First-principles data

- ordered CsPbI<sub>2.5</sub>Br<sub>0.5</sub> [Amm2, #38]: PET-OMat-S (machine-learned potential) elastic-constant Debye temperature T<sub>D</sub> 99.58 K
- Ir2CdGa [P4/mmm]: HSE06 hybrid DFT elastic-constant Debye temperature T<sub>D</sub> 325.4 K
- K<sub>2</sub>YInO<sub>4</sub> [P2/m, #10]: DFT (PBEsol) elastic-constant Debye temperature T<sub>D</sub> 436.7 K
- Ta<sub>3</sub>Cu [P4/mmm, #123]: HSE06 hybrid DFT elastic-constant Debye temperature T<sub>D</sub> 264.9 K
- CaLa2SnO6 [R3]: r2SCAN meta-GGA elastic-constant Debye temperature T<sub>D</sub> 405.5 K
- Ti4NiAg [Cmmm]: DFT (PBEsol) elastic-constant Debye temperature T<sub>D</sub> 389.1 K
- Na<sub>2</sub>Ag<sub>2</sub>Al [Immm, #71]: DFT (PBEsol) elastic-constant Debye temperature T<sub>D</sub> 208.1 K
- Rb2PdS2 [Immm]: DFT (PBEsol) elastic-constant Debye temperature T<sub>D</sub> 225.6 K
- Sc<sub>2</sub>TiGa [P4/mmm, #123]: DFT (PBEsol) elastic-constant Debye temperature T<sub>D</sub> 407.2 K
- Rb<sub>4</sub>ZnP<sub>2</sub> [R-3m, #166]: HSE06 hybrid DFT elastic-constant Debye temperature T<sub>D</sub> 157.0 K
- Ca2BiNbO6 [R-3]: DFT (PBEsol) elastic-constant Debye temperature T<sub>D</sub> 454.8 K
- MoAs<sub>2</sub> [C2/m, #12], under an applied pressure of 10 GPa: DFT (PBEsol) elastic-constant Debye temperature T<sub>D</sub> 471.3 K